Calculated properties

According to HSE, Ti2Si3C5 (space group No. 156) (at 20 gigapascals) has a computed VBM–CBM gap of 1.93 eV.